First-principles data

According to DFT (PBE), Zn3MgS4 [Pmm2] (+2% isotropic strain within the (001) plane) has a harmonic average of the effective mass of holes over crystal directions of 0.468 m_e, an energy relative to the unstrained structure of 3.767 meV/atom and a mean biaxial stress (tension positive) of 1.437 GPa.
According to WC, MgCd3Sn4O8 [P3m1] has a harmonic average of the effective mass of holes over crystal directions of 0.930 m_e.
According to rVV10, Ge3Si7 [Imm2] (under biaxial strain of +3% in the (001) plane, other dimensions fixed) has a harmonic average of the effective mass of holes over crystal directions of 0.148 m_e.
At the DFT (PBE) level, Mg3GeO4 [Cmmm] (remark: doubtful) shows a harmonic average of the effective mass of holes over crystal directions of 1.192 m_e.